According to vdW-DF-cx, O2SeSr3 (No. 139) has a calculated band gap of 2.34 eV. According to PET-OMat-S (machine-learned potential), TiNbMo2 (C2/m) (+4.5% shear strain between [001] and [010]) has an energy relative to the unstrained cell of 5.690 meV/atom and a shear stress of 2.506 GPa. At the LAK level, TiMoN2 (P-6m2) (-0.8% biaxial strain in the (0001) plane) shows a density of states within about 0.2 eV of the Fermi level of 0.241 states/eV per atom and a mean Fermi velocity of 2.293 10⁵ m/s. According to PET-OMAD-S (machine-learned potential), Ge2Si2TaTi3 (No. 47) has a bulk modulus of 139 GPa.